| Crystal | Case | Functional | Remark | Average Bader charge, before surface modification, on surface Ti atoms that receive 1 added Cl [e] | Q_Bader (mean, after modification) of surface Ti bonded to 1 added Cl [e] | Average backbond length to O before the modification for surface Ti bound to 1 of the added Cl (intact backbonds only) [Å] | Post-modification average Ti–O back-bond distance (unbroken bonds) at surface Ti sites with 1 added Cl [Å] |
|---|---|---|---|---|---|---|---|
| SrTiO₃(001) (tetragonal, TiO₂-terminated), starting from the bare surface, with 7.4 O per square nanometre exchanged for 2 Cl apiece | 1.21 nm² cell | r2SCAN+rVV10 | a rebuilt layer, which a real surface needn't reach | 2.31 | 2.28 | 1.931 | 1.906 |